First-principles data

compound & space group & case & theory & remark & result \\
\hline
wurtzite GaN & P63mc & S on N's site next to Sc on Ga's site, charge +1, C3v symmetry, local vibrational mode: the 2nd highest of 2, mainly a stretch of Sc-S, in a phonon gap & DFT (r2SCAN) & its lab check passed, but had no case like this & harmonic frequency shift Δω for ³⁴S relative to ³²S at the defect's sulfur site -7.9 1/cm \\
ZB gallium(III) arsenide & - & N_{As}-Cu_{Ga} pair, charge -2, C3v symmetry, local vibrational mode: the highest of 2, 2-fold degenerate & DFT (r2SCAN) & - & Δω_harm (¹⁴N → ¹⁵N at the defect N) -16.5 1/cm \\